La$_2$RhPt$_3$Si$_4$ (space group No. 115)
functional: vdW-DF3-opt1
remark: doubtful: the average over energy may be far from the value at the Fermi level itself, and can even change the other way
density of states within about 0.4 eV of the Fermi energy: 0.530 states/eV per atom

(110)-oriented LiFeSi$_2$O$_6$ surface (space group No. 15), 12.6 Å film
functional: DFT-r2SCAN
remark: not the ground state
γ$_{surf}$: 0.73 J m-2

MgZn$_5$S$_3$Te$_3$ (space group No. 156), neutral tellurium-site vacancy (site 2 of 3), 36-atom cell, from the pure elements
functional: r2SCAN+D3(BJ)-ATM
ΔE$_f$: 3.01 eV

Sc$_2$Pt$_5$Zn, (100)-cut slab, about 8 Å thick (on the ordered crystal's own axes), with Ir for the outermost Pt
functional: DFT-PBEsol
avg. NN distance r$_{NN}$: 2.611 Å
height difference Δz between the highest and lowest atoms: 7.624 Å
distance from a substituted site to the nearest host atom in the film: 2.498 Å

Ta$_2$CN (space group No. 187), carbon-site phosphorus, 1 in 8
functional: DFT-r2SCAN
unit-cell edge length a: 3.013 Å
c lattice constant: 11.61 Å
doped-site bond distance d$_{avg}$, averaged over the 6 nearest neighbours: 2.376 Å
relative change in volume per atom: 2.602 %

Mo$_4$AlSi$_3$Ge$_4$ (space group No. 44)
functional: DFT-r2SCAN
mass per unit volume: 7.568 g/cm3
avg. NN distance r$_{NN}$: 2.635 Å
unit-cell edge length a: 4.611 Å
unit cell dimension b: 9.225 Å
c lattice constant: 8.104 Å
mean interatomic distance between aluminum and its 10 nearest neighbouring atoms: 2.691 Å

(100)-oriented HfFeNiSi$_2$ surface (space group No. 119), 3.7 Å film
functional: DFT-PBEsol
workfunction: 4.41 eV

Mg$_3$WRh$_4$ (space group No. 139)
functional: SOGGA
remark: doubtful: it includes the strain energy of another functional's geometry
formation enthalpy: -0.36 eV/atom

wolframite-type ScTaO$_4$, scandium-site palladium, 1 in 4
functional: DFT-HSE06
calculated gap between the highest occupied and lowest unoccupied levels: 1.512 eV
total magnetization of the cell: 1 Bohr magnetons
highest spin moment of any atom: 0.644 Bohr magnetons

Sc$_2$Al$_3$Si$_2$ (space group No. 12)
functional: SevenNet-0 (machine-learned potential)
K$_0$: 87 GPa

Mg$_3$ZnS$_2$Se$_2$ (space group No. 6)
functional: DFT-PBEsol
mass per unit volume: 3.207 g/cm3
avg. NN distance r$_{NN}$: 2.424 Å
unit-cell edge length a: 5.688 Å
unit cell dimension b: 4.024 Å
c lattice constant: 8.151 Å
angle β between the conventional lattice vectors a and c: 90.17 °

Lu$_3$Au$_3$Sb$_4$ (space group No. 220), antimony-site phosphorus, 1 in 16
functional: r2SCAN+D4
calculated largest energy gap near the Fermi level: 0.803 eV
calculated gap between the highest occupied and lowest unoccupied levels: 0.803 eV

RuNi5 (space group Pmmn), (010) surface, 7.5 Å film
functional: DFT-PBEsol
γ$_{surf}$: 2.54 J m-2

MgBeSnPbAs$_4$ (space group No. 82)
functional: DFT-PBEsol
formation enthalpy: -0.11 eV/atom

(110)-oriented CsLiSeO$_4$ surface (space group No. 216), 14.4 Å film
functional: r2SCAN+rVV10
E$_{vac}$ − E$_{VBM}$: 6.92 eV

CuGaSiO4 (space group I212121), neutral Cu vacancy, 28-atom cell, from the pure elements
functional: SevenNet-0 (machine-learned potential)
remark: doubtful: it relaxed to a cell whose proportions differ from the given one's by over 8%
ΔE$_f$: -0.54 eV